{"compound": "orthorhombic C1 Ge1 Y3", "space_group": "No. 63", "system": "neutral Ge_C center, 30-site supercell", "method": "DFT-PBEsol", "DOS near E_F (about ±0.4 eV) [states/eV per atom]": 0.741}